a-InGaZnO4 model prepared by cooling at 3 K/ps, O atom (bonded to 1 In and 2 Ga; 2.65 Å from the defect) at an O vacancy holding two H (charge +2; as one H on metal and a hydroxyl; the missing O was bonded to 2 In and 1 Zn; nearest metals In at 2.1 Å, Zn at 2.1 Å, In at 2.2 Å, Ga at 2.9 Å and Zn at 3.4 Å) / LAK on r²SCAN geometries (remark: such values missed their lab check; a learned potential made the glass) / quadrupole coupling C_Q of ¹⁷O: 4.16 MHz